Computed values

Calculations on NMe3 adsorbed on dried amorphous SiO2, with strained, exposed Si and 1.4 free OH per nm² (undissociated, 0.69 molecules/nm²) with HSE06-D3//r2SCAN+rVV10 (remark: the same calculation in r2SCAN+rVV10 missed its lab check; one small patch, and a learned potential made the glass; the surface is metastable, as it has a lower form) yield a ΔE_ads (negative means binding) of -1.78 eV.
With rev-vdW-DF2//r2SCAN+rVV10, we obtain for adsorbed SiHCl₃ on Si(111):H with every surface Si site bearing one H (undissociated, 0.87 molecules/nm²) (remark: not checked against measurements) a ΔE_ads (negative means binding) of -0.27 eV.